TaNi3Al2 (P4/mmm); DFT (PBEsol); ΔE_f -0.52 eV/atom
MoNi3Cu4 (P-4m2); r2SCAN+rVV10 (remark: doubtful: it includes the strain energy of another functional's geometry); ΔE_f 0.17 eV/atom
HfRuSi (P-6m2); HSE06 hybrid DFT; ΔE_f -0.82 eV/atom
InSb2 (P6/mmm); r2SCAN meta-GGA; ΔE_f 0.16 eV/atom
WMoRuRh (P4mm), 1 + 1 superlattice; WC (remark: doubtful: it includes the strain energy of another functional's geometry); ΔE_f -0.07 eV/atom
CuAl2-type AgIn2; DFT (PBEsol); ΔE_f -0.05 eV/atom
M-type LuTaO4 (C2/c); DFT (PBEsol); ΔE_f -3.29 eV/atom
BaAg2Sb2 (I4/mmm); MACE-MPA-0 (machine-learned potential); ΔE_f -0.49 eV/atom
HfNbSe2Te2 (P3m1); LAK (remark: doubtful: it includes the strain energy of another functional's geometry); ΔE_f -0.86 eV/atom
VPd2Pt2 (P4/m), 1 + 1 superlattice; r2SCAN meta-GGA; ΔE_f -0.32 eV/atom
Ta6RhSb (P-4m2), 2 + 2 superlattice; MACE-MPA-0 (machine-learned potential); ΔE_f -0.18 eV/atom
HfScRu (Pmma), 2 + 2 superlattice; PET-OMAD-S (machine-learned potential); ΔE_f -0.44 eV/atom
ZrPt2Ga (P63/mmc); DFT (PBEsol); ΔE_f -1.02 eV/atom
AgInSe2 (R-3m); PET-OMat-S (machine-learned potential); ΔE_f -0.34 eV/atom [measured: AgInSe2 (I-42d): formation enthalpy = -241.8 kJ/mol]
YZn2Al2 (P4/nmm); DFT (PBEsol); ΔE_f -0.39 eV/atom
NbAlCo4 (Pmma), 2 + 2 superlattice; MS1 (remark: doubtful: it includes the strain energy of another functional's geometry); ΔE_f -0.31 eV/atom
IrCoGe (P4/nmm); PET-OMat-S (machine-learned potential); ΔE_f -0.07 eV/atom
CeAuGe (P63mc); TM (remark: doubtful: it includes the strain energy of another functional's geometry); ΔE_f -0.76 eV/atom
V2Co3Rh3 (R-3m), 1 + 1 superlattice; SevenNet-l3i5 (machine-learned potential); ΔE_f -0.19 eV/atom
YGe3 (Cmcm); r2SCAN meta-GGA; ΔE_f -0.48 eV/atom
ordered Cs0.75Rb0.25SnBi (Cm); r2SCAN meta-GGA; ΔE_f -0.36 eV/atom
ordered Pd2Ge0.5Si0.5 (P4/mmm); MS2 (remark: doubtful: it includes the strain energy of another functional's geometry); ΔE_f -0.51 eV/atom
TiVB2 (Pmc21), 1 + 1 superlattice; DFT (PBEsol); ΔE_f -0.89 eV/atom
TiRhCu2Ni2 (P-4m2), 2 + 2 superlattice; r2SCAN+rVV10; ΔE_f -0.24 eV/atom